First-principles data

crystal	space group	method	plasma frequency [eV]	rms Fermi velocity [×10⁵ m/s]	resistivity times mean free path [×10⁻¹⁶ Ω m²]	lowest plasma frequency [eV]	highest plasma frequency [eV]	resistivity times mean free path along best axis [×10⁻¹⁶ Ω m²]
Sc2MgPt2	P4/mbm	DFT (r2SCAN)	4.27	4.01	12.8	3.55	4.59	12.0